Simulation summary

At the GGA-PBEsol level, Ga4Al3Sb2As5 (Imm2) shows a computed smallest direct gap of 0.329 eV.

According to HSE, LiLa2AgO2Te2 (#115) has a computed smallest direct gap of 2.949 eV.

At the r2SCAN+D3(BJ) level, Hf2Sn3S6Se4 (#156) shows a computed smallest direct gap of 1.548 eV.

At the CAM-B3LYP level, C16H11ClO (P1) (+1% biaxial strain in the (001) plane, other dimensions held) shows a computed smallest direct gap of 5.817 eV.